{"formula": "Zr5CN4", "sg": "R-3m", "case": "(01-12) surface", "xc": "DFT-r2SCAN", "electron work function [eV]": 3.1}